{"compound": "TiSnNbS6", "space_group": "Cm", "method": "PBE+D3(BJ)", "avg. NN distance at the S site (3 neighbors) [angstrom]": 2.494}
{"compound": "WPtS4", "space_group": "P2/m", "method": "r2SCAN+rVV10", "avg. NN distance at the S site (3 neighbors) [angstrom]": 2.411}
{"compound": "TaNbW2S8", "space_group": "Pm", "method": "DFT-r2SCAN", "avg. NN distance at the S site (3 neighbors) [angstrom]": 2.422}